DFT results

| formula | symmetry | case | theory | remark | calculated band gap [eV] | measured |
|---|---|---|---|---|---|---|
| K₂Hg₃Ge₂Se₈ | #41 | - | DFT-HSE06 | - | 1.65 | - |
| anti-K2NiF4-type Sr₄P₂O | - | - | DD-r²SCANH with spin-orbit coupling | - | 2.32 | - |
| potassium silver carbonate | #73 | - | DFT-HSE06 | - | 3.80 | - |
| Co₄Al₂₀O | #111 | non-spin-polarized | DFT-r2SCAN | - | 0.00 | - |
| Ca₈C | #225 | - | DFT-r2SCAN | - | 0.00 | - |
| TlCa₂Cl₅ | #63 | - | r²SCAN+rVV10 | - | 4.81 | - |
| SrPtTeO6 | P312 | - | DFT-HSE06 | - | 4.07 | - |
| CeZr₁₅O₃₂ | #1 | - | PBE0 | - | 4.88 | - |
| RbC₄O₄N₃H₂ | #2 | - | DFT-HSE06 | - | 2.87 | - |
| copper(I) telluride | #12 | - | r²SCAN+rVV10 | - | 0.00 | Cu2Te (phase not stated): optical gap = 1.08 eV |
| ScInSe₃ | #70 | - | DFT-r2SCAN | - | 1.09 | - |
| GaAlN₂ | #156 | - | DFT-r2SCAN | - | 3.38 | - |
| LuAl₇Te₁₆O₄₄ | #1 | - | r²SCANh | - | 4.10 | - |
| Zr₅C₄ | #166 | - | DFT-r2SCAN | - | 0.00 | - |
| Al₆Ge₅ | #167 | - | DD-r²SCANH with spin-orbit coupling | - | 0.75 | - |
| Na₂Co(CO₃)₂ | #148 | - | DFT-HSE06 | - | 4.70 | - |
| rubidium aluminate | #227 | - | DD-r²SCANH with spin-orbit coupling | - | 7.32 | - |
| Ho₅AsTe₅ | #12 | - | DFT-HSE06 | 4f levels left out | 0.00 | - |
| Ruddlesden-Popper Sr₄Fe₃O₁₀ | - | - | DFT-r2SCAN | - | 0.00 | - |
| K2HfSe3 | C2/m | - | G0W0 with spin-orbit coupling | - | 3.29 | - |
| MgHgZn₂S₄ | #82 | - | DFT-HSE06 | - | 2.59 | - |
| SmNb₂N₄ | #63 | - | DFT-HSE06 | 4f levels left out | 0.00 | - |
| CrAl₃ | #139 | non-spin-polarized | DFT-r2SCAN | - | 0.00 | - |
| Sc₃₅InSb₁₈P₁₈ | #156 | - | DFT-r2SCAN | - | 0.00 | - |